Simulation summary

Crystal	Space group	Theory	Debye temperature (elastic) [K]
InGaAl₄P₂As₄	Cm	PET-OMat-S (machine-learned potential)	366.2